## clean monoclinic HfO2(-111) surface, surface Hf atom (bonded to 6 O, and to N of the adsorbate; 0.8 Å below the adsorbate-free surface's top heavy atom; one of 2 alike) beside intact adsorbed Hf(NEtMe)4, adsorbed at a surface density of 0.76 × 10¹⁴ per cm²
r²SCAN ΔSCF on r²SCAN+rVV10 geometries results
remark: its lab check passed, but had no case like this; less sure for a transition metal in a compound
core-level Hf 4f7/2 binding-energy shift (relative to the substrate's own line): -0.24 eV
initial-state part of the Hf 4f7/2 shift (relative to the substrate's own line): -0.21 eV
final-state (screening) part of the Hf 4f7/2 shift (relative to the substrate's own line): -0.03 eV